Computed values

Compound, Case, Theory, Remark, Areal density of contacts between aluminum in the film and tungsten in the electrode [per nm²], Shortest contact distance between film Al and electrode W atoms [Å], Interatomic distance averaged over Al(film)···W(electrode) contacts [Å]
W(111)/w-Al0.86B0.14N(0001)/W(111) capacitor in short circuit, "8 cation planes thick, ordered alloy with zigzag chains of the rarer cation, bcc W strained to fit the film, abrupt single-domain model, at the interface that the polarization points toward", r²SCAN+rVV10, not checked against measurements; the film reconstructed here, 25.1, 2.59, 2.89